{"compound": "amorphous form of Ga2O3", "system": "Ga atom (bonded to 4 O; 3.39 Å from the defect) at interstitial H (charge +1; as a hydroxyl; nearest metals Ga at 2.4 Å, Ga at 2.6 Å, Ga at 2.6 Å, Ga at 3.1 Å and Ga at 3.4 Å)", "method": "HSE06 on r2SCAN geometries", "remark": "such values missed their lab check; a learned potential made the glass; includes a lasting rearrangement of the glass", "quadrupole coupling C_Q of ⁷¹Ga [MHz]": 28.2}
{"compound": "melt-quenched amorphous InGaZnO4 (quench rate 3 K/ps)", "system": "Ga atom (bonded to 4 O; 3.49 Å from the defect) at interstitial H (charge -1; as a hydroxyl; nearest metals In at 2.5 Å, Zn at 2.6 Å, In at 2.6 Å, Ga at 2.8 Å and Zn at 2.8 Å)", "method": "LAK on r2SCAN geometries", "remark": "such values missed their lab check; a learned potential made the glass; it may ionize in a larger cell; metals trap two of the electrons, and in HSE06 such forms are almost never as stable as charge +1", "quadrupole coupling C_Q of ⁷¹Ga [MHz]": 14.6}
{"compound": "amorphous In-Ga oxide (In:Ga = 1:1)", "system": "Ga atom (bonded to 4 O at 1.84 to 1.89 Å), defect-free, quenched sample 3", "method": "LAK on r2SCAN geometries", "remark": "such values missed their lab check; a learned potential made the glass", "quadrupole coupling C_Q of ⁷¹Ga [MHz]": 13.4}
{"compound": "amorphous indium gallium zinc oxide with an atomic ratio of In:Ga:Zn = 2:1:2", "system": "Ga atom (bonded to 5 O at 1.91 to 1.99 Å), quenched structure 1, no defects", "method": "HSE06 on r2SCAN geometries", "remark": "such values missed their lab check; a learned potential made the glass", "quadrupole coupling C_Q of ⁷¹Ga [MHz]": 10.5}
{"compound": "amorphous indium gallium zinc oxide with an atomic ratio of In:Ga:Zn = 1:3:2", "system": "Ga atom (bonded to 5 O; 3.72 Å from the defect) at interstitial H (charge -1; as a hydroxyl; nearest metals Ga at 2.4 Å, Zn at 2.5 Å, In at 3.1 Å, Ga at 3.4 Å and Zn at 3.7 Å)", "method": "r2SCAN", "remark": "such values missed their lab check; a learned potential made the glass; it may ionize in a larger cell; metals trap two of the electrons, and in HSE06 such forms are almost never as stable as charge +1", "quadrupole coupling C_Q of ⁷¹Ga [MHz]": -19.3, "field-gradient asymmetry η": 0.52}
{"compound": "amorphous gallium zinc oxide with an atomic Ga:Zn ratio of 1:2", "system": "Ga atom (bonded to 4 O; 3.66 Å from the defect) at interstitial H (charge -1; as H on metal; nearest metals Zn at 1.7 Å, Zn at 1.7 Å, Zn at 2.6 Å, Ga at 2.6 Å and Zn at 3.4 Å)", "method": "LAK on r2SCAN geometries", "remark": "such values missed their lab check; a learned potential made the glass; usually not the lowest form at this charge", "quadrupole coupling C_Q of ⁷¹Ga [MHz]": 29.1}
{"compound": "amorphous indium gallium zinc oxide with an atomic ratio of In:Ga:Zn = 1:2:1", "system": "Ga atom (bonded to 5 O at 1.90 to 1.95 Å), quenched structure 3, no defects", "method": "HSE06 on r2SCAN geometries", "remark": "such values missed their lab check; a learned potential made the glass", "quadrupole coupling C_Q of ⁷¹Ga [MHz]": 23.4}
{"compound": "amorphous In-Ga-Zn oxide (In:Ga:Zn = 2:1:1)", "system": "Ga atom (bonded to 6 O; 3.72 Å from the defect) at an O vacancy holding one H (charge +1; as H on metal; the missing O was bonded to 2 Ga and 1 Zn; nearest metals Ga at 1.9 Å, Zn at 1.9 Å, Ga at 2.4 Å, Ga at 2.4 Å and Ga at 3.4 Å)", "method": "r2SCAN", "remark": "such values missed their lab check; a learned potential made the glass; the sign means little, as η is near 1", "quadrupole coupling C_Q of ⁷¹Ga [MHz]": -15.2, "field-gradient asymmetry η": 0.90}
{"compound": "amorphous gallium zinc oxide with an atomic Ga:Zn ratio of 1:1", "system": "Ga atom (bonded to 4 O; 3.28 Å from the defect) at interstitial H (charge -1; as H on metal; nearest metals Zn at 1.7 Å, Zn at 1.9 Å, Ga at 2.4 Å, Ga at 3.2 Å and Zn at 3.3 Å)", "method": "LAK on r2SCAN geometries", "remark": "such values missed their lab check; a learned potential made the glass; usually not the lowest form at this charge", "quadrupole coupling C_Q of ⁷¹Ga [MHz]": 17.6}